Ba2VPtO6 (Fm-3m) by PBE+U -> magnetization M 0.08 μ_B/atom
LaSO (Cmce), -1.5% uniaxial strain along [100] by PBEsol -> frequency of the lowest Γ-point optical mode (negative values denote imaginary frequencies) 71.95 1/cm